Simulation summary

According to HSE06 on r²SCAN geometries, an O atom (bonded to 1 In and 2 Zn; 3.52 Å from the defect) at interstitial H (charge -1; as a hydroxyl; nearest metals Zn at 2.4 Å, Zn at 2.5 Å, Zn at 2.7 Å, In at 3.2 Å and Ga at 3.3 Å) in amorphous InGaZnO4 of low density (5.53 g/cm³) (remark: such values missed their lab check; a learned potential made the glass; it may ionize in a larger cell; metals trap two of the electrons, and in HSE06 such forms are almost never as stable as charge +1; includes a lasting rearrangement of the glass) has a quadrupole coupling C_Q of ¹⁷O of 5.80 MHz.